DFT results

r2SCAN+U run on silver lead plutonium chloride (Ag2PbPuCl8) (P-1) finished: minimum silver–chlorine bond distance d_min = 2.60 angstrom, minimum plutonium–chlorine bond distance d_min = 2.63 angstrom, minimum lead–chlorine bond distance d_min = 2.79 angstrom
r2SCAN+U run on strontium cobalt oxide (SrCo4O8) (C2/m) finished: bulk/shear modulus ratio = 1.91, longitudinal sound velocity = 6.09 km/s, vt = 3.38 km/s, Debye-averaged speed of sound = 3.77 km/s, TD = 486 K, minimum lattice thermal conductivity = 1.3 W/(m K)
r2SCAN meta-GGA run on intermetallic Li9Al4 (C2/m) finished: ρ × λ (worst axis) = 29.7 ×10⁻¹⁶ Ω m²
r2SCAN meta-GGA run on Y2OC2N4 (C2/c) finished: average atomic basin volume of yttrium from Bader analysis = 12.6 Å^3, average atomic basin volume of carbon from Bader analysis = 5.3 Å^3, average atomic basin volume of oxygen from Bader analysis = 12.8 Å^3, average atomic basin volume of nitrogen from Bader analysis = 14.5 Å^3
r2SCAN meta-GGA run on Ca4ErO(BO3)3 (Cm) finished: energy separation between the two highest valence bands = 0.13 eV
HSE06 hybrid DFT run on manganese vanadium fluoride (MnVF4) (Cmmm) finished: calculated minimum direct band gap = 3.20 eV
r2SCAN meta-GGA run on intermetallic Ba4In3 (R-3m) finished: minimum barium–indium bond distance d_min = 3.64 angstrom
r2SCAN meta-GGA run on intermetallic UAuGa (P63/mmc) finished: U 6d orbital occupancy per atom = 2.8, mean energy of the filled uranium 6d states measured from the Fermi level = -3.36 eV, U 5f orbital occupancy per atom = 3.0, mean energy of the filled uranium 5f states measured from the Fermi level = -0.88 eV, Au 5d orbital occupancy per atom = 9.4, mean energy of the filled gold 5d states measured from the Fermi level = -5.43 eV
r2SCAN+rVV10 shifted to the HSE06 gap run on rubidium gold bromide (Rb2AuBr) (Cmcm) finished: refractive index at 589 nm for light polarized along a = 2.27, nb(589 nm) = 2.42, refractive index for 589 nm light polarised parallel to the c-axis = 2.69
r2SCAN meta-GGA run on yttrium nickel gallium germanide (Y3NiGa3Ge2) (P-62m) finished: Ge quadrupolar coupling constant CQ (absolute value) = 59.3 MHz, highest NQR transition frequency for Ge = 9.88 MHz
r2SCAN meta-GGA run on omeiite (OsAs2) (Pnnm) finished: pressure coefficient of the band gap dE_g/dP = 5.0 meV/GPa, calculated ∂Eg/∂(ln V) = -0.89 eV, calculated direct-gap volume deformation potential aV = -1.41 eV, bulk modulus of elasticity = 178 GPa
r2SCAN meta-GGA run on scandium vanadium cobalt carbide (Sc2V4Co3C3) (C2/c) finished: magnetic moment per atom = 0.00 μB/atom
r2SCAN meta-GGA run on intermetallic TiFe6Sn6 (P6/mmm) finished: electric field gradient (EFG) Vzz at titanium nuclei = -3.04 ×10²¹ V/m², asymmetry parameter of the electric field gradient at Ti = 0.00, Ti quadrupolar coupling constant CQ (absolute value) = 18.2 MHz, highest NQR transition frequency for Ti = 3.90 MHz, electric field gradient (EFG) Vzz at iron nuclei = 3.66 ×10²¹ V/m², asymmetry parameter of the electric field gradient at Fe = 0.93
r2SCAN meta-GGA run on intermetallic LaIrAl5 (P4/mmm) finished: mean net atomic charge of La from Bader analysis = 0.97 e, mean net atomic charge of Ir from Bader analysis = -4.99 e, mean net atomic charge of Al from Bader analysis = 0.80 e
r2SCAN shifted to the HSE06 gap run on titanium cobalt iridium antimonide (Ti2CoIrSb2) (Pm) finished: static refractive index n(0) = 4.06, high-frequency dielectric constant = 16.5, n(589 nm) = 5.64, long-wavelength refractive-index anisotropy = 0.024, 589 nm birefringence = 0.047, E_onset (direct absorption, α = 1/μm) = 1.82 eV
r2SCAN meta-GGA run on MgPd2Zn2 (P4/mbm) finished: minimum palladium–zinc bond distance d_min = 2.55 angstrom, minimum magnesium–palladium bond distance d_min = 2.78 angstrom
r2SCAN meta-GGA run on MgTeO3 (Pnma) finished: incompressibility = 58 GPa
r2SCAN meta-GGA run on K3LuP2O8 (P-3) finished: electric field gradient (EFG) Vzz at phosphorus nuclei = -2.65 ×10²¹ V/m², asymmetry parameter of the electric field gradient at P = 0.21
r2SCAN+U+rVV10 run on thallium copper bromide (Tl2Cu3Br8) (C2/m) finished: mean net atomic charge of Tl from Bader analysis = 0.90 e, mean net atomic charge of Cu from Bader analysis = 0.60 e, mean net atomic charge of Br from Bader analysis = -0.45 e
r2SCAN meta-GGA run on UPr3O6Cl3 (P63/m) finished: electric field gradient (EFG) Vzz at chlorine nuclei = -2.55 ×10²¹ V/m², asymmetry parameter of the electric field gradient at Cl = 0.79, Cl quadrupolar coupling constant CQ (absolute value) = 5.03 MHz, highest NQR transition frequency for Cl = 2.76 MHz
r2SCAN+rVV10 run on C13H6Br2ClN2O3Re (P-1) finished: Re 5d orbital occupancy per atom = 5.7, barycentre of the filled part of the Re 5d band referenced to the valence band edge Ev = -2.23 eV, C 2p orbital occupancy per atom = 2.5, barycentre of the filled part of the C 2p band referenced to the valence band edge Ev = -5.51 eV, O 2p orbital occupancy per atom = 4.4, barycentre of the filled part of the O 2p band referenced to the valence band edge Ev = -5.71 eV
r2SCAN meta-GGA run on CaZrO3 (R-3c) finished: Zr 4d orbital occupancy per atom = 1.8, barycentre of the filled part of the Zr 4d band referenced to the valence band edge Ev = -2.70 eV, O 2p orbital occupancy per atom = 5.1, barycentre of the filled part of the O 2p band referenced to the valence band edge Ev = -1.58 eV
r2SCAN meta-GGA run on Pt2ZnAl2 (P4/mbm) finished: average atomic basin volume of platinum from Bader analysis = 25.7 Å^3, average atomic basin volume of zinc from Bader analysis = 14.1 Å^3, average atomic basin volume of aluminum from Bader analysis = 5.4 Å^3
r2SCAN+U run on barium cobalt fluoride (Ba2Co2F11) (P32) finished: magnetic moment per atom = 0.07 μB/atom